Crystal, System, Functional, "net atomic charge of I from Bader analysis, defect charge state +2 [e]", "net atomic charge of I from Bader analysis, defect charge state +1 [e]", "net atomic charge of I from Bader analysis, defect charge state 0 [e]"
GaP, point defect I_P, r2SCAN meta-GGA, -0.38, -0.40, -0.39